Calculated properties

When the reaction O-H* + Hf(NMe2)4 → O-Hf(NMe2)3* + HNMe2 (Hf(NMe2)4 = tetrakis(dimethylamido)hafnium) at a full inhibitor layer of trimethoxy(phenyl)silane (bound by SiPh(OMe)3 + H* → SiC8H11O2* + CH4O; 2.1 per nm²) on amorphous SiO2 with 4.1 OH per nm² (1.45 nm² cell) is calculated with optB88-vdW//r²SCAN+rVV10 (remark: not checked against measurements; one patch of a glass that a learned potential made; the slab has a lower form; the top may be a constrained point on the way into the layer), the transition-state energy relative to the separated reactants is -0.44 eV and the activation barrier relative to the adsorbed state is 0.70 eV. When the gas-phase reaction ZnMeF → ZnMe + F is calculated with a collision-limit estimate on ωB97M(2)//PBE0-D3(BJ) (remark: not checked against measurements), the log10 of the upper-bound first-order rate constant (s⁻¹) in the high-pressure limit at 200 °C is -42.4, the log10 of the upper-bound first-order rate constant (s⁻¹) in the high-pressure limit at 300 °C is -32.0 and the log10 of the upper-bound first-order rate constant (s⁻¹) in the high-pressure limit at 400 °C is -24.7.